Simulation summary

Calculations on BSeF [R3m] with r2SCAN+rVV10 yield an electron occupation of the 2p subshell per boron atom of 1.5, an occupied B 2p band center relative to the valence band maximum of -4.68 eV, an electron occupation of the 4p subshell per selenium atom of 4.0, an occupied Se 4p band center relative to the valence band maximum of -2.90 eV, an electron occupation of the 2p subshell per fluorine atom of 5.4 and an occupied F 2p band center relative to the valence band maximum of -5.93 eV.

Calculations on Mg₅SeS₄ [I4/mmm] with GW (G₀W₀@r2SCAN) yield a calculated bandgap energy of 4.5 eV.

Calculations on Ag₂Au₂Zn₇ [C2/m] with DFT (r2SCAN) yield a single-crystal elastic constant C11 of 155 GPa, a single-crystal elastic constant C12 of 103 GPa, a single-crystal elastic constant C13 of 85.4 GPa, a single-crystal elastic constant C22 of 123 GPa, a single-crystal elastic constant C23 of 112 GPa and a single-crystal elastic constant C33 of 147 GPa.

Calculations on LaSn₅ [Immm] with DFT (r2SCAN) yield an electric field gradient V_zz at La of 5.93 ×10²¹ V/m², an EFG asymmetry parameter η at the La site of 0.66, a La quadrupolar coupling magnitude of 29.6 MHz and a highest La NQR frequency of 6.05 MHz.

With DFT (r2SCAN), we obtain for Sr₈PtAu₂N [P2/m] a ρλ along the worst axis of 49.0 ×10⁻¹⁶ Ω m².

Calculations on LaSc₂Te₄ [Cmcm] with r2SCAN+rVV10 yield an electric field gradient V_zz at La of 10.6 ×10²¹ V/m², an EFG asymmetry parameter η at the La site of 0.87, a La quadrupolar coupling magnitude of 52.6 MHz, a highest La NQR frequency of 10.4 MHz, an electric field gradient V_zz at Sc of -0.77 ×10²¹ V/m² and an EFG asymmetry parameter η at the Sc site of 0.07.

With DFT (r2SCAN), we obtain for La2Zn [Pnma] a minimum lanthanum–zinc bond distance d_min of 3.12 Å.

With DFT (r2SCAN), we obtain for La₅Ir₃ [P4/ncc] a minimum lanthanum–iridium bond distance d_min of 2.90 Å.

Calculations on CuInSeS [R3m] with DFT (r2SCAN) yield a shear modulus G of 20.6 GPa, a Young's modulus of elasticity of 55.9 GPa, a Poisson's ratio σ of 0.36, a ρ_calc of 5.22 g/cm^3, a bulk modulus (K) of 64.4 GPa and a universal anisotropy index A^U of 1.5.

With DFT (r2SCAN), we obtain for TiTa2B2 [P4/mbm] an electric field gradient V_zz at Ti of 1.72 ×10²¹ V/m², an EFG asymmetry parameter η at the Ti site of 0.00, a Ti quadrupolar coupling magnitude of 10.2 MHz, a highest Ti NQR frequency of 2.20 MHz, an electric field gradient V_zz at Ta of 8.21 ×10²¹ V/m² and an EFG asymmetry parameter η at the Ta site of 0.66.

With DFT (r2SCAN), we obtain for LaSc₂Zn₆ [P6/mmm] a V/N of 19 Å3/atom.

Calculations on Cs₂CrPu₃O₁₂ [R3̄m] with DFT (r2SCAN) yield an E above hull of 134 meV/atom, a cohesive energy of 5.21 eV/atom, a ρ_calc of 6.75 g/cm^3 and a formation energy with SOC of -2.589 eV/atom.

Calculations on NbCo₄Ga [F4̄3m] with r2SCAN + spin-orbit coupling yield a total spin magnetisation (μ₀M_spin) of 0.93 T.

With DFT (r2SCAN), we obtain for Mg3MnCo8 [R3m] a ρλ along the worst axis of 12.5 ×10⁻¹⁶ Ω m² and a degree of spin polarization of the current of 63 %.

With DFT (r2SCAN), we obtain for YNiGe₂ [Immm] a reflectance at a wavelength of 450 nm of 46 %, a reflectance at a wavelength of 550 nm of 50 %, a reflectance at a wavelength of 633 nm of 50 % and a reflectance at a wavelength of 650 nm of 50 %.

Calculations on Rb2CaCuF6 [P4/mmm] with DFT (r2SCAN) yield an electron DOS effective mass of 32 m_0, an effective density of states at the conduction band edge at 300 K of 4.6e+21 cm⁻³, an energy separation to the next conduction band of the same spin of 3.40 eV, a hole effective mass of 3.0 m_0, a hole density-of-states effective mass of 7.7 m_0 and a N_V (300 K) of 5.4e+20 cm⁻³.

With DFT (r2SCAN), we obtain for Sc₈RuZn₂ [C2/m] (remark: metallic, and in good metals electrons carry most of the heat) a B/G of 2.28, a longitudinal acoustic velocity of 5.23 km/s, a shear sound velocity of 2.75 km/s, a mean sound velocity v_m of 3.07 km/s, a Debye temperature θ_D of 332 K and a κ_L,min of 0.79 W/(m·K).

With r2SCAN+U, we obtain for Sr₃Nb₂VO₉ [P3̄m1] a net magnetization of 0.0 μ_B/atom.

Calculations on Sc₃Ag₃Ge₂Si [P6̄2m] with DFT (r2SCAN) yield an electron occupation of the 4p subshell per germanium atom of 3.5, an occupied Ge 4p band center relative to the Fermi level of -2.88 eV, an electron occupation of the 3p subshell per silicon atom of 3.6 and an occupied Si 3p band center relative to the Fermi level of -3.16 eV.

With r2SCAN shifted to the HSE06 gap, we obtain for Rb₃K₂PuO₆ [C2/m] an absorption threshold for vertical transitions at α = 1 μm⁻¹ of 3.58 eV, a calculated onset energy in excess of the band gap E_g of 0.05 eV, an absorption threshold for vertical transitions at α = 10 μm⁻¹ of 3.63 eV, an α_dir(589 nm) of 0.00 per μm and an ideal solar cell efficiency for a 0.5 μm thick absorber with direct absorption only of 1.0 %.

Calculations on Cr₃NiB₂ [Fmm2] with DFT (r2SCAN) yield an electric field gradient V_zz at Ni of 3.37 ×10²¹ V/m², an EFG asymmetry parameter η at the Ni site of 0.13, a Ni quadrupolar coupling magnitude of 13.2 MHz, a highest Ni NQR frequency of 6.62 MHz, an electric field gradient V_zz at B of 1.14 ×10²¹ V/m² and an EFG asymmetry parameter η at the B site of 0.31.

Calculations on Sr₂Pt₃Sn₄Ge [P4̄m2] with DFT (r2SCAN) yield a DOS at E_F of 0.37 per eV per atom.

With DFT (r2SCAN), we obtain for Hf₅MoRu₄ [P4/mmm] a Hf 5d projected DOS at the Fermi level (states/eV per Hf atom) of 0.25, a Mo 4d projected DOS at the Fermi level (states/eV per Mo atom) of 1.40 and a Ru 4d projected DOS at the Fermi level (states/eV per Ru atom) of 0.20.

Calculations on C₁₃H₁₄FNO₇S [P2₁] with r2SCAN+rVV10 yield a minimum oxygen–sulfur bond distance d_min of 1.46 Å.

With hybrid DFT (HSE06), we obtain for GdErO₂Br₂ [P4mm] (remark: 4f levels left out) a calculated direct band gap of 5.50 eV.

Calculations on NiRu₃As₈ [P2/m] with DFT (r2SCAN) yield an electric field gradient V_zz at Ni of 2.50 ×10²¹ V/m², an EFG asymmetry parameter η at the Ni site of 0.75, a Ni quadrupolar coupling magnitude of 9.78 MHz and a highest Ni NQR frequency of 5.33 MHz.

With DFT (r2SCAN), we obtain for Ti₆InSb₂ [P6̄2m] a Fermi-level DOS including spin-orbit effects of 0.48 per eV per atom.

With DFT (r2SCAN), we obtain for La2PuS3 [P-3m1] a m(Pu) of 5.04 μB.

Calculations on KAuO₂ [Pmmm] with DFT (r2SCAN) yield an electron occupation of the 3p subshell per potassium atom of 6.0, an occupied K 3p band center relative to the valence band maximum of -12.80 eV, an electron occupation of the 5d subshell per gold atom of 8.8, an occupied Au 5d band center relative to the valence band maximum of -4.22 eV, an electron occupation of the 2p subshell per oxygen atom of 5.0 and an occupied O 2p band center relative to the valence band maximum of -2.99 eV.

With DFT (r2SCAN), we obtain for Zr₂BS MAX phase a minimum zirconium–boron bond distance d_min of 2.41 Å and a minimum zirconium–sulfur bond distance d_min of 2.71 Å.

With DFT (r2SCAN), we obtain for CaLa₈S₁₂ [Cc] a Ca 3d projected DOS at the Fermi level (states/eV per Ca atom) of 0.22, a La 5d projected DOS at the Fermi level (states/eV per La atom) of 1.15, a La 4f projected DOS at the Fermi level (states/eV per La atom) of 0.39 and a S 3p projected DOS at the Fermi level (states/eV per S atom) of 0.077.

Calculations on C11H14N2O2 [C2/c] with r2SCAN+rVV10 yield a shear modulus G of 8.6 GPa, a Young's modulus of elasticity of 21.8 GPa, a Poisson's ratio σ of 0.27, a ρ_calc of 1.39 g/cm^3, a bulk modulus (K) of 15.5 GPa and a universal anisotropy index A^U of 0.42.